DFT results

At the r2SCAN meta-GGA level, C trapped at a vacancy of Ru in RuO2 (P42/mnm) (C next to 3 O) (remark: run without spin, though r2SCAN would give the crystal moments) shows a lowest of the three local vibrational mode energies of C (host atoms fixed) of 85 meV, an intermediate ħω of the three localized C modes in a rigid host lattice of 145 meV and an energy of the highest of the three local vibrational modes of C in a frozen host lattice of 146 meV.